Zr2Si [I4/mcm]; DFT (r2SCAN) (remark: not checked against measurements); squared Drude plasma energy (along a): 7.81 eV²; squared Drude plasma energy (along c): 22.1 eV²
InGaZnO4 (amorphous), O atom (bonded to 1 In, 2 Ga and 1 Zn; 3.23 Å from the defect) at an O vacancy (charge +2; the missing O was bonded to 3 In and 1 Ga; nearest metals Ga at 2.1 Å, In at 2.3 Å, In at 2.4 Å, In at 2.5 Å and Zn at 3.1 Å); HSE06 on r²SCAN geometries (remark: such values missed their lab check; a learned potential made the glass; includes a lasting rearrangement of the glass); quadrupole coupling C_Q of ¹⁷O: 2.85 MHz
Ga2O3 (amorphous), H atom (neighbours Ga at 1.58 Å (which has 2 O); nearest O at 2.26 and 2.66 Å) at an O vacancy holding one H (charge 0; as H on metal; the missing O was bonded to 2 Ga; nearest metals Ga at 1.2 Å, Ga at 2.2 Å, Ga at 3.2 Å, Ga at 3.5 Å and Ga at 3.5 Å); DFT (r2SCAN) (remark: a learned potential made the glass; this form is never the stable one in HSE06); net s spin on the atom (in its PAW sphere): 0.078 electrons
clean Ru(0001), ordered monolayer of the thiol C2H6S (R-SH → RS* + ½ H2, R = ethyl), molecules packed at 5.29 per nm², 1 to a cell; rev-vdW-DF2 (remark: not checked against measurements); reaction energy per molecule (from the uncoated surface and the gas, negative if favourable): -2.25 eV; reaction energy per area (from the uncoated surface and the gas, negative if favourable): -11.9 eV/nm²; work function of the uncoated surface: 5.33 eV
bare TiSi2(001) in the C54 phase, reaction HfCp2Me2 → C12H15Hf* + H* (by C-H scission; HfCp2Me2 = bis(cyclopentadienyl)dimethylhafnium), at a gas pressure of 10 Pa, in a 1.57 nm² simulation cell; transition-state theory on optB88-vdW//r²SCAN+rVV10 (remark: r2SCAN+rVV10 missed its lab check on sticking probabilities; a lower, reacted state exists; assumes that the H is carried off; its electronic state is in doubt; other bonds change too; the slab has a lower form); log10 of the net rate per site in s⁻¹, ignoring competing reactions (150 °C): 4.1; log10 of the net rate per site in s⁻¹, ignoring competing reactions (250 °C): 4.1; log10 of the net rate per site in s⁻¹, ignoring competing reactions (350 °C): 4.0; log10 of the net rate per site in s⁻¹, ignoring competing reactions (450 °C): 3.9
non-crystalline In–Ga–Zn oxide with [In]:[Ga]:[Zn] = 5:1:6, O atom (bonded to 2 In and 2 Zn; 2.66 Å from the defect) at an O vacancy holding one H (charge -1; as H on metal; the missing O was bonded to 2 In and 2 Zn; nearest metals Zn at 1.8 Å, In at 2.0 Å, Zn at 2.3 Å, In at 2.7 Å and In at 3.7 Å); DFT (r2SCAN) (remark: such values missed their lab check; a learned potential made the glass; it may ionize in a larger cell; metals trap two of the electrons, and in HSE06 such forms are almost never as stable as charge +1); quadrupole coupling C_Q of ¹⁷O: -2.66 MHz; field-gradient asymmetry η: 0.86
reaction Mo(Cp)* + O* → Mo* + cyclo[CH(O)CHCHCHCH]* on Mo(110); r²SCAN+rVV10//rev-vdW-DF2 (remark: this method puts whole depositions too far uphill); reaction energy (each species adsorbed separately): 1.68 eV
gaseous BClBr, name: bromochloroboron; binary-encounter-Bethe (BEB) theory on Hartree-Fock orbitals with an ωB97M-V threshold (remark: not checked against measurements); total electron-impact ionization cross section at 70 eV: 8.70 Å²; total electron-impact ionization cross section at 100 eV: 8.25 Å²; total electron-impact ionization cross section at 200 eV: 6.27 Å²; total electron-impact ionization cross section at 500 eV: 3.55 Å²; total electron-impact ionization cross section at 1000 eV: 2.12 Å²
OH-terminated amorphous SiO2 (4.1 OH nm⁻²), tris(acetylacetonato)ruthenium adsorbed on a full inhibitor layer of (dimethylamino)trimethylsilane (bound by SiMe3(NMe2) + H* → SiC3H9* + C2H7N; 2.8 per nm²), less one molecule per cell,, cell footprint 1.45 nm²; optB88-vdW//r²SCAN+rVV10 (remark: not checked against measurements; crowded by its periodic images; one patch of a glass that a learned potential made; the slab has a lower form); molecular adsorption energy (negative if bound): -1.18 eV
bixbyite In2O3, pair made of C on the O site and C on the O site, net charge +2 e; DFT (r2SCAN); Bader charge of In (one atom 2.2 Å from the defect's centre): 1.79 e; Bader charge of In (mean over 2 atoms 2.8 Å from the defect's centre): 1.90 e; Bader charge of O (mean over 2 atoms 2.9 Å from the defect's centre): -1.27 e; Bader charge of In (mean over 2 atoms 2.9 Å from the defect's centre): 1.90 e; Bader charge of O (mean over 2 atoms 3.2 Å from the defect's centre): -1.27 e; Bader charge of O (one atom 3.4 Å from the defect's centre): -1.28 e
the gas-phase dissociative electron attachment e⁻ + Zr(MeCp)2 → Zr(MeCp)⁻ + MeCp; B2GP-PLYP-D3(BJ)//ωB97X-D3(BJ) (remark: not checked against measurements); thermochemical threshold energy at 0 K: 4.39 eV
amorphous Si3N4 with 4.3×10¹⁴ cm⁻² NH2 and 4.3×10¹⁴ cm⁻² NH, HfI4 adsorbed on a full inhibitor layer of butanal (bound by butanal → C4H8O*; 0.9 per nm²), at a gas pressure of 10 Pa, in a 1.16 nm² simulation cell; transition-state theory on optB88-vdW//r²SCAN+rVV10 (remark: not checked against measurements; one patch of a glass that a learned potential made; the slab has a lower form; with estimated vibrations); log10 of the equilibrium fractional coverage by the intact molecule, ignoring reactions (250 °C): 0.0